Computed values

Task: estimate the HSE06 result for F at an interstitial site complexed with an As-for-N substitution in wurtzite gallium nitride (charge 0, spin 1/2, about Cs symmetry, nucleus: Ga with 4 N at 1.93 to 1.95 Å, 4.5 Å from the atom with the most spin, mean of 2 alike) (remark: this charge is never the stable one; rough, as it's sensitive to the k-mesh; the isotropic part lacks core polarization).
Answer: smallest-magnitude principal value of the ⁶⁹Ga hyperfine tensor -5.17 MHz, ⁶⁹Ga principal hyperfine coupling constant (second largest in magnitude) -10.8 MHz and largest-magnitude principal value of the ⁶⁹Ga hyperfine tensor -11.5 MHz